At the PBEsol level, Nb4B2SnSe [No. 187] (remark: without LO-TO splitting) shows a top optical phonon of 654 cm-1. At the r2SCAN level, TiCu2BaS3Se [No. 1] (remark: without LO-TO splitting) shows a top optical phonon of 430 cm-1.